Calculated properties

| compound | space group | system | functional | remark | result | measured |
|---|---|---|---|---|---|---|
| CoReTb | Cmcm | - | r2SCAN | 4f moments left out | largest site-resolved magnetic moment 1.55 μB; J_s 0.00 T; absolute spin polarisation at the Fermi level 0.00 %; FM stabilisation energy against the most favourable competing order -31 meV per magnetic atom | - |
| CuSrSi | P6_3/mmc | - | r2SCAN | - | bulk modulus B_0 63 GPa | - |
| MgRb2GeTe4 | C2 | - | r²SCAN+rVV10 | - | calculated density 4.21 g/cm^3; decomposition energy (negative if stable) 37 meV/atom; atomisation energy per atom 3.02 eV per atom | - |
| Al2Zn | Cmcm | - | r2SCAN | - | photon-energy span of the hyperbolic band 0.00 eV; metric chroma (C*) 0.0; L* 97; CIE a* 0.00; b* 0.0; minimum principal-axis plasma energy ħω_p,min 8.63 eV | - |
| CuAgO2 | R-3m | - | r²SCAN+U | - | calculated density 7.21 g/cm^3; decomposition energy (negative if stable) 25 meV/atom | - |
| RhZrSi | P-62m | - | PBEsol | - | bulk modulus B_0 199 GPa | - |
| SnPt2CaO6 | P2/m | - | HSE06 | - | calculated direct gap E_g^dir 1.17 eV; calculated density 8.82 g/cm^3; decomposition energy (negative if stable) 9 meV/atom | - |
| B20 CoSi | P213 | (100) surface, no spin | r2SCAN | - | work function φ 4.56 eV | CoSi (P213): work function 4.87 eV (polycrystal) |